Computed values

compound, system, method, remark, adsorption energy (negative if bound) [eV]
CF₃I adsorbed on the α-cristobalite SiO₂ (101) surface (4.9 single silanols nm⁻²), "intact molecule, surface coverage 0.61 nm^-2", ωB97M-V//r2SCAN+rVV10, the same calculation in r2SCAN+rVV10 missed its lab check, -0.41
"Al(NMe2)3 adsorbed on fluorinated monoclinic HfO2(-111), with 18.3 F per nm²", "intact molecule, surface coverage 0.76 nm^-2", ωB97M-V//r2SCAN+rVV10, "not checked against measurements; counts from the monomer, though the vapour can be largely dimers; the surface is metastable, as it has a lower form; a bond of the surface opens", -2.02